Calculated properties

| formula | symmetry | theory | average volume per atom [A^3/atom] |
|---|---|---|---|
| FeRh2Al3 | P-3m1 | r2SCAN | 12.7 |
| PdOsS3 | P2/m | r2SCAN+rVV10 | 16.8 |
| Mn2Pd3 | I4/mmm | r2SCAN | 14.8 |
| Sr2MoO4 | P2_1/c | r2SCAN+U | 14.4 |